compound & space group & theory & result \\
\hline
Cs18Cu5O6Te6 & P1 & r²SCAN & formation energy -1.1 eV per atom \\
CaLaIO$_{6}$ & P$\bar{3}$1c, No. 163 & GGA-PBE & volume 15 Å³/atom \\
zircon-type tantalum orthoborate & - & r²SCAN & formation energy -2.9 eV per atom \\
KBaBe$_{4}$As$_{4}$ & P4/mmm, No. 123 & GGA-PBE & magnetic moment per atom 0.0 μB per atom \\
SrTh$_{2}$GeSe$_{3}$ & Cc, No. 9 & r2SCAN+rVV10 & volume 26 Å³/atom \\
HTeOF$_{5}$ & P2$_{1}$, No. 4 & r2SCAN+D4 & magnetic moment per atom 0.0 μB per atom \\
scandium orthotantalate & Pnc2, No. 30 & r²SCAN & calculated density 6.89 g/cm³; E$_{compound}$ − E$_{competing}$ phases 17 meV per atom; cohesive energy 7.36 eV per atom \\
CaIr$_{3}$B$_{2}$ & P6/mmm, No. 191 & GGA-PBE & theoretical band gap 0.0 eV \\
CsCr3O8 & P-3m1 & PBE+U & largest site-resolved magnetic moment 2.32 Bohr magnetons; spontaneous magnetization 0.00 T; min(E$_{non}$-FM) − E$_{FM}$ -7 meV per magnetic atom \\
Te2Cl & Pnma & r²SCAN & magnetic moment per atom 0.0 μB per atom \\
BiCuSCl2 & Cmcm & HSE06+D3 & formation energy -0.7 eV per atom \\
LiTiRuO$_{4}$ & Imm2, No. 44 & r²SCAN & calculated density 5.09 g/cm³; E$_{compound}$ − E$_{competing}$ phases 49 meV per atom; cohesive energy 5.68 eV per atom \\